Crystal & System & Functional & Remark & d(Ru–C) at the transition state for the bond being cleaved [Å] & Modulus of the imaginary harmonic frequency of the transition structure on a rigid slab [1/cm] & Bader charge on the adsorbate in the transition state (net) [e] & Zero-point energy contribution to the forward activation barrier [eV] \\
\hline
reaction RuCp2* → Ru(Cp)* + (Cp)* on Ru(0001) precovered with 10.1 H per nm² & 1.59 nm² surface supercell & rev-vdW-DF2 & the search may have missed a lower arrangement of the layer; DFT didn't follow the whole path & 2.20 & 45 & -0.06 & -0.12 \\